Computed values

Calculations on MoRh<sub>2</sub>Cu [I4/mmm, No. 139] with DFT (PBEsol) yield a volume per atom of 13 A^3/atom.